First-principles data

Within DFT (r2SCAN), AuBi8Co9Hf4Sn2Zr6 (space group P-4, tetragonal) (temperature: 900, carriers: electrons, doping: 19) is found to have a thermoelectric power factor (PF) anisotropy ratio, best/worst axis, with electron doping optimised for the best axis (AMSET, T = 900 K) of 2.9, a zT_max (n-type, 900 K, assumed κ_lat) of 1.48, a deformation potential Ξ of the conduction band of 0.4 eV, a high-frequency dielectric constant used as input to AMSET of 19.0, a static relative permittivity supplied to AMSET of 27.9 and an effective polar-optical-phonon (POP) energy of 31 meV.